Simulation summary

When a regular silicon–oxygen bond near the interface of SiO2 on the polar faces of 4H-SiC (model 3) (0.2 Å into the amorphous SiO2 from interface 1, the Si face, (0001), of 4H-SiC against SiO2, total charge 0, reaction: Si-O + H2O → Si-OH + H-O) is calculated with HSE06 + transition-state theory with a kT/h prefactor (remark: one path at one site in one model; a route with other bond changes is lower; an end point may not be fully relaxed; HSE06 and r2SCAN have different tops; r2SCAN's zero-point terms may not suit the hybrids; not checked against measurements), the log10 kf (kf in s⁻¹, ZPE-corrected) at 125 °C is -4.6, the log10 kf (kf in s⁻¹, ZPE-corrected) at 400 °C is 2.8, the log10 of the ZPE-corrected reverse rate constant in s⁻¹ at 125 °C is -7.8 and the log10 of the ZPE-corrected reverse rate constant in s⁻¹ at 400 °C is 0.9.
We ran r2SCAN+rVV10 + transition-state theory with a kT/h prefactor on an ordinary Si-O bond near the interface of Si4O5N2 with Si(001) (1.3 Å into the Si from interface 2, total charge 0, reaction: Si-O + H2 → Si-H + H-O) (remark: one path at one site in one model; not checked against measurements) and found that its log10 kf (kf in s⁻¹, ZPE-corrected) at 125 °C is -1.0, its log10 kf (kf in s⁻¹, ZPE-corrected) at 400 °C is 4.9, its log10 of the ZPE-corrected reverse rate constant in s⁻¹ at 125 °C is 1.0 and its log10 of the ZPE-corrected reverse rate constant in s⁻¹ at 400 °C is 6.1.
We ran HISS + transition-state theory with a kT/h prefactor on a regular O atom near the interface of Al2O3 on cation-terminated In0.5Ga0.5As(001) (1.2 Å into the amorphous Al2O3 from interface 1, the upper cation-terminated (001) face of In0.5Ga0.5As against Al2O3, total charge +1, reaction: H in a bond of the channel → H on the interface's O) (remark: one path at one site in one model; the bonds that change differ from those named; not checked against measurements) and found that its log10 kf (kf in s⁻¹, ZPE-corrected) at 125 °C is -4.6, its log10 kf (kf in s⁻¹, ZPE-corrected) at 400 °C is 2.8, its log10 of the ZPE-corrected reverse rate constant in s⁻¹ at 125 °C is -8.4 and its log10 of the ZPE-corrected reverse rate constant in s⁻¹ at 400 °C is 0.5.
We ran HSE06 + transition-state theory with a kT/h prefactor on a regular Si-O bond near the interface of orthorhombic Hf0.5Zr0.5O2(100) on amorphous SiO2 (0.6 Å into the amorphous SiO2 from interface 1, total charge 0, reaction: Si-O + HCl → Si-Cl + H-O) (remark: one path at one site in one model; not checked against measurements) and found that its log10 kf (kf in s⁻¹, ZPE-corrected) at 125 °C is -26.7, its log10 kf (kf in s⁻¹, ZPE-corrected) at 400 °C is -10.3, its log10 of the ZPE-corrected reverse rate constant in s⁻¹ at 125 °C is -13.0 and its log10 of the ZPE-corrected reverse rate constant in s⁻¹ at 400 °C is -2.2.